{"formula": "chlorinated monoclinic HfO2(-111), with 2.3 terminal Cl and 6.9 bridging Cl per nm²", "case": "tetrakis(dimethylamido)hafnium adsorbed, 1.31 nm² cell, gas at 10 Pa", "xc": "transition-state theory on optB88-vdW//r2SCAN+rVV10", "remark": "not checked against measurements; includes the strain of a crowded layer", "log10 of the equilibrium site occupancy (fraction of sites) by the intact molecule at 250 °C, neglecting reactions": -7.3}